According to WC, B5N4Sb in Imm2 (remark: doubtful: it includes the strain energy of another functional's geometry) has a formation energy of -0.55 eV/atom.

According to SOGGA, La3LuNi4Sn2 in Amm2 (remark: doubtful: it includes the strain energy of another functional's geometry) has a formation energy of -0.55 eV/atom.

At the r²SCAN+D3(BJ) level, Re2VS4Te2 in P3m1 shows a formation energy of -0.34 eV/atom.

At the LAK level, Na3AsS4 (sodium tetrathioarsenate) in I-42m (remark: doubtful: it includes the strain energy of another functional's geometry) shows a formation energy of -0.94 eV/atom.

At the r2SCAN level, Zr5Ni2Pd in P-4m2 shows a formation energy of -0.20 eV/atom.

According to r²SCAN+rVV10, CuSnS3 in R-3 (remark: doubtful: it includes the strain energy of another functional's geometry) has a formation energy of -0.35 eV/atom.

According to TM, NaInSe2 in I-42d (remark: doubtful: it relaxed to a cell whose proportions differ from the given one's by over 8%) has a formation energy of -0.81 eV/atom.

At the LAK level, B3AlP3As in Pmm2 shows a formation energy of -0.27 eV/atom.

At the MACE-MPA-0 (machine-learned potential) level, LaYMn2Al6 in Fm-3m shows a formation energy of -0.30 eV/atom.

At the MS2 level, Sc2ZrPd in P4/mmm shows a formation energy of -0.42 eV/atom.

At the PBEsol level, Ba2FePbO6 in Fm-3m (remark: not the ground state) shows a formation energy of -1.89 eV/atom.

At the HSE06 level, Pd2AuSn in P4/mmm shows a formation energy of -0.47 eV/atom.

At the HSE06 level, Ru3GaC in Pm-3m shows a formation energy of -0.06 eV/atom.

According to LAK, Co3N (tricobalt nitride) in P6322 (FM spin arrangement) (remark: doubtful: it includes the strain energy of another functional's geometry) has a formation energy of 0.30 eV/atom.

At the vdW-DF-cx level, Hf2SnGeO8 in Pmmm (remark: doubtful: it includes the strain energy of another functional's geometry) shows a formation energy of -2.64 eV/atom.

According to AM05, MnPt2Ga in Fm-3m (remark: doubtful: it includes the strain energy of another functional's geometry) has a formation energy of -0.42 eV/atom.

At the optPBE-vdW level, BaYPt4 in F-43m shows a formation energy of -0.89 eV/atom.

According to r2SCAN, IrRh4 in I4/m has a formation energy of -0.01 eV/atom.

According to HSE06, Pb4CdS3Se2 in R3m (remark: doubtful: it includes the strain energy of another functional's geometry) has a formation energy of -0.57 eV/atom.

According to SCAN, SnCd2ZnSe4 in P1 (remark: doubtful: it includes the strain energy of another functional's geometry) has a formation energy of -0.55 eV/atom.

At the vdW-DF-C09 level, Nb2MoAl7Co in Cm (remark: doubtful: it includes the strain energy of another functional's geometry) shows a formation energy of -0.26 eV/atom.

At the PET-OMat-S (machine-learned potential) level, CoNi2Ga in P4/mmm shows a formation energy of -0.19 eV/atom.

According to SCAN+rVV10, Fe6Cu3PdIr2 in P4/mmm (remark: doubtful: it includes the strain energy of another functional's geometry) has a formation energy of -0.01 eV/atom.

According to r²SCAN+rVV10, Mn3Ni2IrSi6 in C2/m has a formation energy of -0.31 eV/atom.